Relaxed structures from a DFT study of W on Al's site in Al2O3 (R-3c)

They can include metastable forms and reference structures, such as a clean host or a free molecule. Learned potentials proposed many of the starting structures, and made any amorphous part.

A periodic cell (Al75O114W, charge +2, net moment 1 μB), relaxed in HSE06:
190
Lattice="4.7596 10.9917 -4.3321 7.1393 -9.6178 -4.3321 -11.8989 -1.374 -4.3321" pbc="T T T"
Al 0.016 0.003 -11.074
Al -0.003 -2.742 -10.581
Al 2.382 1.375 -10.592
Al -2.404 1.241 -10.546
O -3.09 -5.386 -9.753
O 1.446 0.009 -9.75
O 6.212 -0.004 -9.75
O -0.746 1.287 -9.761
O 4.026 1.258 -9.751
O 1.648 2.864 -9.751
O -0.918 -4.118 -9.744
O -3.109 -2.868 -9.742
O 1.65 -2.856 -9.747
O 4.025 -1.261 -9.749
O -0.738 -1.249 -9.748
O -3.323 -0.043 -9.727
O -3.109 2.808 -9.706
O -0.876 4.17 -9.718
O -3.132 5.37 -9.739
Al -4.718 -5.468 -8.947
Al 0.003 -5.498 -8.906
Al -2.38 -1.4 -8.883
Al 2.376 -1.37 -8.907
Al 7.136 -1.374 -8.907
Al -4.807 2.731 -8.873
Al 0.035 2.721 -8.867
Al 4.743 2.735 -8.909
Al -2.366 6.911 -8.869
Al -4.66 -8.238 -8.494
Al -2.358 -4.121 -8.425
Al 2.378 -4.121 -8.417
Al -4.765 -0.012 -8.412
Al -0.004 -0.015 -8.417
Al 4.756 -0.004 -8.427
Al 9.511 -0.016 -8.424
Al 2.389 4.125 -8.417
Al -4.765 8.246 -8.418
Al -2.381 4.109 -8.258
O -3.837 -9.608 -7.589
O -1.651 -8.359 -7.587
O -6.369 -8.319 -7.608
O 0.729 -6.76 -7.583
O -4.039 -6.74 -7.577
O -1.455 -5.499 -7.581
O 3.306 -5.496 -7.575
O -6.217 -5.421 -7.588
O -4.022 -4.227 -7.584
O 0.731 -4.236 -7.576
O 5.49 -4.236 -7.577
O -6.414 -2.631 -7.586
O -1.648 -2.638 -7.576
O 3.109 -2.637 -7.58
O 7.868 -2.633 -7.578
O -3.836 -1.377 -7.572
O 0.922 -1.377 -7.584
O 5.682 -1.373 -7.586
O 10.44 -1.368 -7.575
O -6.411 -0.11 -7.582
O -1.654 -0.113 -7.581
O 3.104 -0.112 -7.586
O 7.867 -0.107 -7.579
O -4.035 1.486 -7.579
O 0.724 1.479 -7.581
O 5.483 1.486 -7.587
O 10.244 1.506 -7.581
O -1.451 2.735 -7.567
O 3.298 2.746 -7.583
O -6.22 2.754 -7.58
O 8.089 2.756 -7.564
O -4.042 4.012 -7.572
O 0.728 4.006 -7.581
O 5.484 4.003 -7.584
O -6.412 5.613 -7.58
O -1.647 5.61 -7.577
O 3.11 5.608 -7.576
O -3.832 6.864 -7.588
O 0.926 6.868 -7.58
O -6.413 8.137 -7.577
O -1.645 8.129 -7.579
O -4.032 9.727 -7.583
Al 2.377 -6.872 -6.759
Al 4.761 -2.745 -6.762
W -7.111 -6.889 -6.726
Al -2.358 -6.878 -6.739
Al -4.764 -2.73 -6.739
Al 0.002 -2.75 -6.738
Al 9.521 -2.745 -6.74
Al -7.14 1.373 -6.739
Al -2.386 1.354 -6.721
Al 2.381 1.371 -6.739
Al 7.111 1.36 -6.738
Al -4.774 5.508 -6.724
Al 0.018 5.499 -6.726
Al 4.747 5.483 -6.74
Al -2.381 9.618 -6.739
Al 2.368 -9.63 -6.27
Al -0.001 -5.496 -6.26
Al 4.763 -5.494 -6.265
Al -7.137 -1.373 -6.261
Al 2.375 -1.364 -6.267
Al 7.142 -1.371 -6.261
Al 4.753 2.747 -6.26
Al -9.5 2.75 -6.273
Al 7.042 6.923 -6.256
Al -4.656 -5.432 -6.248
Al -2.379 -1.38 -6.245
Al -4.765 2.743 -6.234
Al 0.006 2.744 -6.231
Al -2.381 6.875 -6.233
Al 2.384 6.871 -6.249
O 4.017 -9.748 -5.421
O 1.65 -8.143 -5.415
O 6.413 -8.12 -5.409
O -0.919 -6.875 -5.417
O 3.85 -6.877 -5.395
O -3.074 -5.601 -5.406
O 1.655 -5.617 -5.418
O 6.419 -5.595 -5.4
O -5.492 -4.019 -5.419
O -0.719 -4.009 -5.41
O 4.03 -4.013 -5.402
O -8.062 -2.756 -5.418
O -3.303 -2.756 -5.411
O 1.456 -2.737 -5.418
O 6.214 -2.745 -5.419
O -10.244 -1.483 -5.416
O -5.488 -1.493 -5.416
O -0.729 -1.485 -5.411
O 4.026 -1.477 -5.42
O -7.86 0.109 -5.419
O -3.108 0.109 -5.411
O 1.65 0.115 -5.417
O 6.402 0.11 -5.417
O -10.421 1.371 -5.429
O -5.681 1.37 -5.414
O -0.924 1.372 -5.408
O 3.834 1.378 -5.419
O -7.862 2.635 -5.418
O -3.107 2.637 -5.414
O 1.653 2.637 -5.414
O 6.411 2.631 -5.419
O -5.486 4.236 -5.411
O -0.73 4.233 -5.415
O 4.038 4.238 -5.417
O -3.302 5.494 -5.415
O 1.459 5.495 -5.414
O 6.231 5.498 -5.421
O -0.728 6.755 -5.413
O 4.038 6.761 -5.412
O 1.652 8.353 -5.411
O 6.395 8.375 -5.404
O 3.831 9.628 -5.405
Al 4.747 -8.298 -4.63
Al -2.361 -4.113 -4.558
Al 2.355 -4.106 -4.611
Al -9.493 -0.014 -4.579
Al -4.761 -0.004 -4.575
Al 0.002 0 -4.573
Al 4.756 0.019 -4.577
Al -2.38 4.122 -4.569
Al 2.384 4.123 -4.578
Al 4.745 8.253 -4.559
Al 2.34 -6.922 -4.131
Al -4.745 -2.744 -4.086
Al -0.006 -2.736 -4.093
Al 4.729 -2.687 -4.139
Al -7.135 1.374 -4.094
Al -2.379 1.37 -4.085
Al 2.38 1.377 -4.094
Al 0.004 5.5 -4.088
Al 4.75 5.508 -4.086
O 3.062 -5.401 -3.278
O -4.029 -1.262 -3.251
O -6.217 -0.003 -3.251
O 3.304 0.002 -3.253
O 3.112 2.863 -3.254
O 0.924 4.124 -3.25
O 3.108 5.388 -3.252
O 0.917 -4.123 -3.25
O -1.648 -2.86 -3.244
O 3.102 -2.875 -3.238
O 0.731 -1.262 -3.246
O -1.456 0.002 -3.239
O -4.029 1.261 -3.245
O 0.73 1.261 -3.25
O -1.652 2.861 -3.243
Al -2.379 -1.378 -2.409
Al 2.381 -1.355 -2.408
Al 0.005 2.749 -2.44
Al 0.003 -0.002 -1.927

A periodic cell (Al75O114W, charge +3), relaxed in HSE06:
190
Lattice="4.7596 10.9917 -4.3321 7.1393 -9.6178 -4.3321 -11.8989 -1.374 -4.3321" pbc="T T T"
Al 0.006 0.004 -11.103
Al 0.017 -2.766 -10.609
Al -2.374 1.399 -10.608
Al 2.379 1.377 -10.589
O -3.119 -2.869 -9.753
O -0.716 -1.265 -9.753
O -3.307 0.014 -9.753
O -0.92 4.13 -9.756
O -3.104 5.391 -9.756
O -3.118 -5.381 -9.748
O -0.929 -4.117 -9.74
O 1.651 -2.867 -9.747
O 4.03 -1.267 -9.742
O 1.459 -0.009 -9.748
O 6.215 -0.003 -9.749
O -0.73 1.256 -9.74
O 4.025 1.258 -9.741
O -3.103 2.864 -9.747
O 1.649 2.861 -9.746
Al -2.38 -1.374 -9.118
Al -4.78 -5.498 -8.913
Al 0.009 -5.505 -8.917
Al 2.391 -1.389 -8.913
Al 7.135 -1.377 -8.911
Al 4.761 2.743 -8.901
Al -4.753 2.767 -8.913
Al 0.003 2.761 -8.917
Al -2.403 6.87 -8.904
Al -2.394 -4.178 -8.468
Al -4.803 0.04 -8.468
Al 0.055 0.017 -8.468
Al -4.758 -8.235 -8.417
Al 2.403 -4.138 -8.447
Al 4.751 -0.002 -8.417
Al 9.518 0 -8.428
Al 2.384 4.094 -8.417
Al -2.378 4.151 -8.447
Al -4.762 8.245 -8.422
O -3.84 -9.612 -7.581
O -6.409 -8.352 -7.583
O -1.66 -8.353 -7.576
O 0.726 -6.768 -7.58
O -4.029 -6.74 -7.578
O -6.212 -5.476 -7.581
O -1.453 -5.487 -7.575
O 3.311 -5.51 -7.594
O 0.756 -4.274 -7.601
O -4.018 -4.203 -7.566
O 5.485 -4.227 -7.587
O -6.46 -2.64 -7.601
O -1.612 -2.631 -7.593
O 3.088 -2.641 -7.581
O 7.865 -2.631 -7.588
O -3.854 -1.41 -7.593
O 0.889 -1.377 -7.566
O 5.677 -1.373 -7.583
O 10.44 -1.371 -7.58
O -6.407 -0.12 -7.575
O -1.676 -0.08 -7.593
O 3.091 -0.118 -7.578
O 7.87 -0.112 -7.58
O -4.012 1.46 -7.566
O 0.719 1.486 -7.575
O 5.484 1.481 -7.581
O 10.245 1.484 -7.58
O -6.204 2.737 -7.578
O 3.303 2.74 -7.576
O 8.066 2.748 -7.588
O -1.437 2.793 -7.601
O -4.018 3.996 -7.581
O 0.738 4.014 -7.58
O 5.491 4.001 -7.578
O -6.41 5.604 -7.583
O -1.645 5.624 -7.594
O 3.12 5.594 -7.57
O -3.842 6.865 -7.587
O 0.938 6.881 -7.596
O -6.414 8.128 -7.588
O -1.683 8.137 -7.572
O -4.041 9.732 -7.578
Al -7.136 -6.861 -6.753
Al -4.902 -2.811 -6.772
Al 0.125 -2.838 -6.772
Al 9.519 -2.756 -6.771
Al 4.749 -2.748 -6.753
Al 7.132 1.378 -6.771
Al -2.365 1.529 -6.772
Al -4.755 5.488 -6.753
Al -2.38 -6.871 -6.736
Al 2.379 -6.871 -6.739
Al -7.142 1.375 -6.736
Al 2.38 1.376 -6.736
Al 0 5.497 -6.739
Al 4.77 5.473 -6.718
Al -2.407 9.62 -6.718
Al -4.747 -5.512 -6.255
Al 0.003 -5.53 -6.258
Al 4.758 -5.491 -6.255
Al -7.172 -1.359 -6.258
W -2.381 -1.374 -6.284
Al 2.386 -1.354 -6.255
Al 7.114 -1.38 -6.276
Al -9.517 2.747 -6.257
Al -4.781 2.745 -6.255
Al 4.757 2.747 -6.257
Al 0.027 2.769 -6.258
Al -2.384 6.867 -6.255
Al 7.143 6.869 -6.255
Al 2.373 -9.619 -6.222
Al 2.383 6.865 -6.222
O 4.032 -9.732 -5.425
O 1.651 -8.132 -5.416
O 6.407 -8.129 -5.417
O -0.926 -6.872 -5.408
O 3.835 -6.873 -5.428
O -3.098 -5.6 -5.41
O 1.648 -5.607 -5.419
O 6.406 -5.605 -5.41
O -5.466 -3.996 -5.409
O -0.715 -3.979 -5.428
O 4.022 -4.009 -5.424
O -3.22 -2.753 -5.425
O -8.061 -2.746 -5.419
O 1.434 -2.735 -5.409
O 6.21 -2.744 -5.415
O -10.249 -1.486 -5.416
O -5.469 -1.513 -5.428
O 4.022 -1.486 -5.424
O -0.766 -1.411 -5.425
O -3.155 0.044 -5.425
O -7.87 0.115 -5.408
O 1.638 0.119 -5.41
O 6.416 0.115 -5.408
O -10.443 1.381 -5.409
O -5.682 1.361 -5.41
O -0.957 1.371 -5.428
O 3.836 1.373 -5.413
O -7.867 2.636 -5.413
O -3.109 2.61 -5.409
O 1.653 2.635 -5.408
O 6.416 2.643 -5.416
O -5.484 4.227 -5.424
O -0.728 4.232 -5.419
O 4.036 4.232 -5.409
O -3.3 5.489 -5.424
O 1.456 5.497 -5.416
O 6.22 5.499 -5.41
O -0.726 6.759 -5.428
O 4.034 6.759 -5.417
O 1.652 8.359 -5.425
O 6.408 8.359 -5.428
O 3.833 9.618 -5.425
Al 4.758 -8.238 -4.579
Al 2.39 -4.141 -4.572
Al -9.526 0.001 -4.569
Al 4.746 -0.003 -4.585
Al -2.369 4.142 -4.572
Al 2.383 4.127 -4.569
Al 4.764 8.242 -4.579
Al -2.323 -4.207 -4.504
Al -4.863 -0.006 -4.504
Al 0.045 0.093 -4.504
Al 2.379 -6.872 -4.09
Al 4.732 -2.76 -4.115
Al -7.167 1.384 -4.085
Al 2.401 1.393 -4.085
Al 0.001 5.497 -4.09
Al 4.765 5.49 -4.085
Al -4.827 -2.769 -4.021
Al 0.051 -2.795 -4.021
Al -2.366 1.443 -4.021
O 3.114 -5.385 -3.255
O -1.635 -2.852 -3.276
O 3.091 -2.861 -3.262
O -4.034 -1.28 -3.276
O 0.71 -1.253 -3.264
O -1.473 0.011 -3.276
O -4.031 1.243 -3.264
O 0.933 -4.151 -3.24
O -6.236 -0.003 -3.238
O 3.293 0.007 -3.248
O 0.734 1.28 -3.238
O -1.632 2.884 -3.24
O 3.114 2.866 -3.244
O 0.928 4.13 -3.246
O 3.114 5.383 -3.248
Al -2.381 -1.374 -2.397
Al 2.378 -1.373 -2.407
Al 0.014 2.77 -2.386
Al 0.001 0.006 -1.89

A periodic cell (Al75O114W, charge +2, net moment 1 μB), relaxed in HSE06:
190
Lattice="4.7596 10.9917 -4.3321 7.1393 -9.6178 -4.3321 -11.8989 -1.374 -4.3321" pbc="T T T"
Al 0.005 0.002 -11.099
Al 0.014 -2.764 -10.608
Al -2.375 1.391 -10.603
Al 2.382 1.373 -10.59
O -0.925 -4.126 -9.75
O -3.116 -2.869 -9.757
O -0.715 -1.263 -9.762
O -3.303 0.004 -9.753
O -0.923 4.123 -9.754
O -3.108 5.386 -9.753
O -3.116 -5.384 -9.749
O 1.65 -2.863 -9.749
O 4.032 -1.265 -9.746
O 1.46 -0.008 -9.748
O 6.217 -0.001 -9.749
O -0.726 1.259 -9.748
O 4.028 1.258 -9.744
O -3.106 2.861 -9.749
O 1.65 2.855 -9.747
Al -2.37 -1.382 -9.072
Al -4.776 -5.499 -8.911
Al 0.006 -5.507 -8.918
Al 2.39 -1.385 -8.913
Al 7.137 -1.376 -8.912
Al 4.76 2.742 -8.902
Al -4.756 2.762 -8.911
Al 0.001 2.757 -8.913
Al -2.394 6.87 -8.905
Al -2.39 -4.172 -8.456
Al -4.79 0.032 -8.46
Al 0.04 0.017 -8.463
Al -4.759 -8.24 -8.42
Al 2.401 -4.136 -8.446
Al 4.753 -0.002 -8.422
Al 9.518 0 -8.428
Al -2.38 4.142 -8.439
Al 2.381 4.101 -8.42
Al -4.759 8.245 -8.424
O -3.838 -9.616 -7.583
O -6.41 -8.355 -7.583
O -1.657 -8.356 -7.579
O -4.032 -6.751 -7.581
O 0.726 -6.767 -7.58
O -6.217 -5.489 -7.585
O -1.454 -5.499 -7.578
O 3.308 -5.501 -7.587
O 0.754 -4.274 -7.602
O -4.027 -4.221 -7.576
O 5.487 -4.229 -7.586
O -1.607 -2.663 -7.624
O -6.436 -2.64 -7.593
O 3.092 -2.638 -7.582
O 7.866 -2.633 -7.587
O -3.838 -1.402 -7.59
O 0.891 -1.377 -7.568
O 5.677 -1.373 -7.582
O 10.441 -1.373 -7.583
O -6.405 -0.116 -7.579
O 3.094 -0.118 -7.579
O 7.869 -0.113 -7.582
O -1.671 -0.049 -7.612
O -4.027 1.478 -7.578
O 0.722 1.485 -7.578
O 5.484 1.481 -7.58
O 10.246 1.484 -7.582
O -6.212 2.744 -7.581
O 3.303 2.741 -7.578
O 8.064 2.747 -7.585
O -1.446 2.781 -7.591
O -4.025 4.005 -7.586
O 0.734 4.01 -7.58
O 5.489 4.003 -7.579
O -6.409 5.606 -7.586
O -1.649 5.616 -7.587
O 3.116 5.601 -7.582
O -3.839 6.869 -7.587
O 0.931 6.868 -7.58
O -6.411 8.129 -7.59
O -1.662 8.135 -7.579
O -4.035 9.73 -7.58
Al 0.103 -2.836 -6.783
Al 9.519 -2.755 -6.764
Al 7.133 1.375 -6.764
Al -4.755 5.493 -6.752
Al -7.14 -6.866 -6.749
Al -2.383 -6.877 -6.737
Al 2.377 -6.867 -6.736
Al -4.856 -2.807 -6.741
Al 4.752 -2.748 -6.748
Al -7.14 1.376 -6.737
Al 2.379 1.376 -6.738
Al -2.385 1.495 -6.749
Al -0.001 5.494 -6.737
Al 4.763 5.478 -6.727
Al -2.391 9.618 -6.73
Al -4.756 -5.513 -6.258
Al -0.003 -5.528 -6.259
Al 4.757 -5.493 -6.257
Al -7.157 -1.364 -6.257
W -2.35 -1.36 -6.271
Al 2.384 -1.359 -6.255
Al 7.121 -1.381 -6.273
Al -9.519 2.746 -6.259
Al 4.758 2.746 -6.258
Al -4.779 2.752 -6.258
Al 0.017 2.762 -6.259
Al -2.378 6.87 -6.259
Al 7.142 6.867 -6.256
Al 2.377 -9.616 -6.236
Al 2.379 6.866 -6.239
O 4.033 -9.73 -5.42
O 1.649 -8.132 -5.412
O 6.408 -8.13 -5.415
O -0.926 -6.875 -5.41
O 3.834 -6.869 -5.42
O -3.105 -5.615 -5.413
O 1.645 -5.607 -5.418
O 6.406 -5.607 -5.414
O -5.491 -4.016 -5.415
O -0.723 -3.983 -5.433
O 4.024 -4.009 -5.423
O -3.312 -2.797 -5.387
O -8.062 -2.746 -5.419
O 1.437 -2.742 -5.416
O 6.21 -2.747 -5.417
O -10.247 -1.486 -5.415
O -5.479 -1.5 -5.427
O 4.024 -1.486 -5.42
O -0.74 -1.432 -5.39
O -7.87 0.114 -5.413
O -3.174 0.149 -5.41
O 1.642 0.116 -5.409
O 6.417 0.113 -5.409
O -10.443 1.378 -5.412
O -5.689 1.374 -5.411
O -0.943 1.375 -5.42
O 3.838 1.372 -5.414
O -7.871 2.636 -5.415
O -3.111 2.647 -5.414
O 1.653 2.634 -5.411
O 6.415 2.639 -5.419
O -5.486 4.233 -5.425
O -0.726 4.234 -5.416
O 4.033 4.232 -5.414
O -3.301 5.497 -5.421
O 1.458 5.495 -5.414
O 6.217 5.497 -5.414
O -0.727 6.758 -5.421
O 4.031 6.758 -5.42
O 1.652 8.359 -5.423
O 6.409 8.357 -5.426
O 3.835 9.617 -5.422
Al 4.757 -8.239 -4.577
Al 2.389 -4.137 -4.574
Al -9.522 0.001 -4.571
Al 4.754 -0.004 -4.579
Al -2.37 4.141 -4.572
Al 2.381 4.125 -4.572
Al 4.763 8.242 -4.58
Al -2.356 -4.183 -4.535
Al -4.829 0.004 -4.527
Al 0.043 0.088 -4.503
Al 2.378 -6.873 -4.09
Al -4.787 -2.762 -4.054
Al 4.743 -2.757 -4.107
Al -7.158 1.38 -4.088
Al -2.385 1.423 -4.05
Al 2.404 1.389 -4.087
Al 0.002 5.497 -4.091
Al 4.761 5.492 -4.09
Al 0.04 -2.787 -4.035
O 3.11 -5.385 -3.254
O -1.64 -2.853 -3.27
O 3.096 -2.861 -3.26
O -4.03 -1.265 -3.264
O 0.719 -1.254 -3.256
O -1.465 0.013 -3.266
O 3.111 5.383 -3.252
O 0.93 -4.144 -3.244
O -6.228 -0.001 -3.245
O 3.3 0.004 -3.249
O -4.036 1.261 -3.246
O 0.74 1.278 -3.236
O -1.641 2.875 -3.244
O 3.114 2.865 -3.247
O 0.926 4.126 -3.247
Al -2.381 -1.371 -2.4
Al 2.382 -1.373 -2.406
Al 0.006 2.765 -2.392
Al 0.001 0.004 -1.893

A periodic cell (Al75O114W, charge +2, net moment 1 μB), relaxed in HSE06:
190
Lattice="4.7596 10.9917 -4.3321 7.1393 -9.6178 -4.3321 -11.8989 -1.374 -4.3321" pbc="T T T"
Al 0.013 -0.005 -11.236
Al 0.003 -2.793 -10.628
Al -2.421 1.385 -10.625
Al 2.421 1.404 -10.621
O -3.132 -2.884 -9.756
O -0.794 -1.278 -9.776
O 4.079 -1.267 -9.768
O 1.503 -0.028 -9.789
O -0.703 1.275 -9.755
O -0.929 4.141 -9.758
O -3.109 -5.388 -9.749
O -0.928 -4.116 -9.744
O 1.637 -2.833 -9.733
O -3.292 0.002 -9.742
O 6.226 0.003 -9.749
O 4.037 1.256 -9.744
O 1.645 2.845 -9.74
O -3.1 2.857 -9.744
O -3.109 5.383 -9.749
Al -4.763 -5.495 -8.914
Al -0.01 -5.498 -8.903
Al -2.488 -1.429 -8.914
Al 2.507 -1.422 -8.949
Al 7.142 -1.379 -8.915
Al 4.769 2.745 -8.901
Al -4.759 2.755 -8.901
Al 0.006 2.858 -8.905
Al -2.374 6.87 -8.917
Al -4.763 -8.228 -8.439
Al -2.387 -4.14 -8.428
Al 2.366 -4.137 -8.416
Al -4.774 0.02 -8.415
W 0.003 -0.035 -8.436
Al 4.785 0.011 -8.429
Al 9.509 -0.013 -8.436
Al -2.391 4.131 -8.427
Al 2.403 4.122 -8.417
Al -4.739 8.239 -8.441
O -3.831 -9.609 -7.59
O -6.408 -8.364 -7.575
O -1.652 -8.349 -7.582
O -4.032 -6.757 -7.582
O 0.727 -6.754 -7.578
O -6.216 -5.496 -7.589
O -1.458 -5.493 -7.576
O 3.298 -5.493 -7.58
O -4.032 -4.232 -7.584
O 0.717 -4.228 -7.573
O 5.485 -4.234 -7.586
O -6.414 -2.635 -7.582
O -1.665 -2.618 -7.585
O 3.091 -2.625 -7.581
O 7.863 -2.638 -7.589
O -3.849 -1.373 -7.577
O 0.87 -1.392 -7.555
O 5.676 -1.376 -7.585
O 10.445 -1.377 -7.582
O -6.413 -0.109 -7.579
O -1.716 -0.072 -7.574
O 3.088 -0.134 -7.598
O 7.868 -0.116 -7.58
O -4.034 1.495 -7.574
O 0.767 1.516 -7.551
O 5.489 1.485 -7.576
O 10.244 1.483 -7.585
O -1.439 2.746 -7.591
O 3.313 2.744 -7.576
O 8.061 2.741 -7.583
O -6.216 2.752 -7.576
O -4.028 4.01 -7.577
O 0.737 4.012 -7.578
O 5.492 4.008 -7.578
O -6.403 5.608 -7.581
O -1.645 5.603 -7.585
O 3.112 5.606 -7.578
O -3.833 6.871 -7.581
O 0.926 6.869 -7.582
O -6.403 8.119 -7.595
O -1.646 8.128 -7.592
O -4.027 9.733 -7.584
Al -2.361 9.617 -6.755
Al -7.142 -6.862 -6.748
Al -2.386 -6.86 -6.741
Al 2.38 -6.871 -6.737
Al -4.779 -2.757 -6.736
Al -0.058 -2.83 -6.668
Al 4.772 -2.759 -6.739
Al 9.509 -2.758 -6.75
Al -7.141 1.378 -6.736
Al -2.418 1.434 -6.691
Al 2.446 1.381 -6.698
Al 7.134 1.364 -6.739
Al -4.746 5.496 -6.743
Al 0.007 5.507 -6.737
Al 4.764 5.494 -6.736
Al 2.384 -9.615 -6.257
Al -4.757 -5.483 -6.272
Al 0.002 -5.526 -6.251
Al 4.757 -5.495 -6.255
Al -7.138 -1.371 -6.253
Al 7.123 -1.381 -6.272
Al -9.519 2.747 -6.258
Al -4.781 2.759 -6.251
Al 4.777 2.76 -6.251
Al -2.357 6.855 -6.28
Al 2.382 6.866 -6.252
Al 7.141 6.868 -6.258
Al -2.426 -1.393 -6.214
Al 2.432 -1.392 -6.2
Al 0 2.777 -6.217
O 4.035 -9.732 -5.417
O 1.654 -8.132 -5.413
O 6.412 -8.134 -5.415
O -0.927 -6.882 -5.411
O 3.836 -6.867 -5.415
O -3.111 -5.618 -5.413
O 1.649 -5.609 -5.413
O 6.408 -5.609 -5.417
O -5.489 -4.011 -5.422
O -0.737 -4.03 -5.402
O 4.024 -4.004 -5.424
O -3.31 -2.763 -5.409
O 6.214 -2.752 -5.422
O -8.06 -2.748 -5.419
O 1.445 -2.745 -5.42
O -10.248 -1.486 -5.416
O -5.485 -1.485 -5.417
O -0.745 -1.486 -5.43
O 4.052 -1.485 -5.41
O -7.865 0.114 -5.417
O -3.112 0.119 -5.411
O 1.651 0.098 -5.435
O 6.42 0.113 -5.413
O -10.444 1.373 -5.42
O -5.684 1.38 -5.411
O -0.921 1.375 -5.427
O 3.849 1.37 -5.414
O -7.87 2.637 -5.412
O -3.117 2.649 -5.41
O 1.659 2.629 -5.411
O 6.421 2.637 -5.411
O -0.736 4.241 -5.412
O 4.036 4.232 -5.412
O -5.496 4.25 -5.41
O -3.311 5.51 -5.412
O 1.458 5.49 -5.417
O 6.22 5.496 -5.413
O -0.723 6.755 -5.422
O 4.034 6.754 -5.416
O 1.654 8.354 -5.416
O 6.414 8.356 -5.422
O 3.84 9.619 -5.415
Al 4.756 -8.24 -4.597
Al -2.391 -4.136 -4.558
Al 2.38 -4.129 -4.57
Al -9.512 0.003 -4.597
Al -4.768 0.003 -4.568
Al -0.003 -0.001 -4.565
Al 4.775 0.002 -4.56
Al -2.387 4.134 -4.564
Al 2.386 4.125 -4.569
Al 4.762 8.236 -4.599
Al 2.379 -6.87 -4.092
Al -0.001 -2.752 -4.057
Al 4.762 -2.752 -4.089
Al -4.759 -2.747 -4.09
Al -7.137 1.379 -4.093
Al -2.384 1.374 -4.068
Al 2.383 1.378 -4.071
Al 0.002 5.494 -4.092
Al 4.761 5.492 -4.091
O 3.109 -5.386 -3.251
O 3.107 -2.86 -3.258
O -4.03 -1.261 -3.252
O 0.728 -1.261 -3.255
O -6.215 0.004 -3.251
O -1.455 -0.002 -3.253
O 3.301 0 -3.252
O 0.727 1.259 -3.256
O 0.923 4.12 -3.253
O 0.924 -4.124 -3.248
O -1.652 -2.861 -3.248
O -4.032 1.264 -3.245
O -1.652 2.861 -3.25
O 3.11 2.861 -3.247
O 3.11 5.384 -3.25
Al -2.383 -1.375 -2.41
Al 2.384 -1.377 -2.413
Al 0 2.751 -2.413
Al 0 0 -1.929
